Calculated properties

formula & case & functional & remark & result \\
\hline
bare TiN(100) & reaction [C6H6N]* + Ru(chd)(CO)3 → [C6H6N]Ru(chd)(CO)2* + CO (Ru(chd)(CO)3 = tricarbonyl(1,3-cyclohexadiene)ruthenium) at a full inhibitor layer of aniline (bound by aniline → C6H6N* + ½ H2; 4.5 per nm²), less one molecule per cell,, 1.78 nm² cell & r2SCAN+rVV10 & not checked against measurements & final-state energy with products adsorbed, relative to reactants at infinite separation 0.73 eV \\
OH-terminated amorphous HfO2 (6.7 OH nm⁻²) & trimethylgallium adsorbed on a full inhibitor layer of aniline (bound by aniline + OH* → C6H6N* + H2O; 4.2 per nm²), lateral cell area: 1.19 nm² & rev-vdW-DF2//r2SCAN+rVV10 & not checked against measurements; one patch of a glass that a learned potential made & molecular ΔE_ads (negative for binding) -0.45 eV \\
amorphous MoO3 with an OH density of 4.1 nm⁻², as a model of native Mo oxide & reaction O-H* + Ru(tmm)(CO)3 → O-Ru(CO)3(tmm·H)* (Ru(tmm)(CO)3 = tricarbonyl(trimethylenemethane)ruthenium) at a full inhibitor layer of ethanol (bound by EtOH + OH* → C2H5O* + H2O; 3.4 per nm²), less one molecule per cell,, lateral cell area: 1.46 nm² & rev-vdW-DF2//r2SCAN+rVV10 & not checked against measurements; one patch of a glass that a learned potential made & final-state energy with products adsorbed, relative to reactants at infinite separation -0.99 eV \\
clean W(110) surface & reaction [C6H12BO2]* + Hf(NMe2)4 → NMe2* + [C6H12BO2]Hf(NMe2)3* (Hf(NMe2)4 = tetrakis(dimethylamido)hafnium) at a full inhibitor layer of pinacolborane (bound by HBpin → BC6H12O2* + ½ H2; 2.7 per nm²), lateral cell area: 1.48 nm² & optB88-vdW//r2SCAN+rVV10 & not checked against measurements; from a constrained structure, not a true saddle & ETS relative to the separated reactants 4.01 eV; activation barrier from the adsorbed state 4.99 eV \\
OH-terminated amorphous SiO2 (4.1 OH nm⁻²) & reaction [C4H12NSi]* + RuCpEt(CO)2 → [C4H12NSi]Ru(C5H5)Et(CO)* + CO (RuCpEt(CO)2 = dicarbonyl(cyclopentadienyl)(ethyl)ruthenium) at a full inhibitor layer of bis(dimethylamino)dimethylsilane (bound by SiMe2(NMe2)2 + H* → SiC4H12N* + C2H7N; 2.1 per nm²), less one molecule per cell,, lateral cell area: 1.45 nm² & r2SCAN+rVV10 & not checked against measurements; an unconfirmed saddle; one patch of a glass that a learned potential made; the reference layer relaxed to a lower form; the slab has a lower form & ETS relative to the separated reactants 1.84 eV; activation barrier from the adsorbed state 2.61 eV \\
(0001) surface of ruthenium with all fcc hollow sites occupied by hydrogen atoms & tetrakis(dimethylamido)hafnium adsorbed, lateral cell area: 1.01 nm² & optB88-vdW//r2SCAN+rVV10 & not checked against measurements & molecular ΔE_ads (negative for binding) -1.19 eV \\
clean Cu(111) surface & reaction [C5H4N]* + HfCp2Me2 → Me* + [C5H4N]Hf(C5H5)2Me* (HfCp2Me2 = bis(cyclopentadienyl)dimethylhafnium) at a full inhibitor layer of pyridine (bound by pyridine → C5H4N* + ½ H2; 4.7 per nm²), less one molecule per cell,, 1.48 nm² supercell, gas pressure 10 Pa & transition-state theory on optB88-vdW//r2SCAN+rVV10 & not checked against measurements; an unconfirmed saddle; the product can fall back, so it assumes a further step that takes 1 s; with estimated vibrations & common logarithm of the net per-site reaction rate in s⁻¹ at 150 °C, competition from other reactions ignored -25.2; common logarithm of the net per-site reaction rate in s⁻¹ at 250 °C, competition from other reactions ignored -23.2; common logarithm of the net per-site reaction rate in s⁻¹ at 350 °C, competition from other reactions ignored -21.7 \\
OH-terminated amorphous Al2O3 (7.2 OH nm⁻²) & reaction [C8H18O3P]H* + MoCl5 → [C8H18O3P]MoCl4* + HCl at a full inhibitor layer of octylphosphonic acid (bound by OctPO3H2 → OctPO3H2*; 4.5 per nm²), 1.11 nm² supercell, gas pressure 10 Pa & transition-state theory on r2SCAN+rVV10 & not checked against measurements; a chelated product may be lower; from a constrained structure, not a true saddle; one patch of a glass that a learned potential made; the reference layer relaxed to a lower form; the slab has a lower form; with estimated vibrations & common logarithm of the net per-site reaction rate in s⁻¹ at 250 °C, competition from other reactions ignored -23.1; common logarithm of the net per-site reaction rate in s⁻¹ at 400 °C, competition from other reactions ignored -18.5; common logarithm of the net per-site reaction rate in s⁻¹ at 550 °C, competition from other reactions ignored -15.5 \\
amorphous Si3N4 with surface densities of 4.3 NH2 and 4.3 NH per nm² & reaction [C6H5O]* + Ru(EtCp)2 → EtCp* + [C6H5O]Ru(EtCp) (Ru(EtCp)2 = bis(ethylcyclopentadienyl)ruthenium) at a full inhibitor layer of phenol (bound by phenol → C6H5O* + H*; 1.7 per nm²), less one molecule per cell,, 1.16 nm² supercell, gas pressure 10 Pa & transition-state theory on optB88-vdW//r2SCAN+rVV10 & not checked against measurements; from a constrained structure, not a true saddle; its edge-sharing tetrahedra may be unusually reactive; one patch of a glass that a learned potential made; the slab has a lower form; with estimated vibrations & log10 of the forward rate constant from the adsorbed state (s⁻¹) at 250 °C -37.8 \\